DFT results

* PtNi8Ca3 (R-3m, No. 166): PBEsol shear modulus 58 GPa, Young's modulus 151 GPa